Within DFT (PBE), tetragonal Na<sub>2</sub>BeB<sub>6</sub> (P4/mmm, tetragonal) is found to have a calculated density of 1.80 g/cm3, an E<sub>compound</sub> − E<sub>competing</sub> phases of 122 meV atom⁻¹, an E<sub>coh</sub> per atom of 4.75 eV/atom and a density of states at the Fermi level of 0.07 per eV per atom.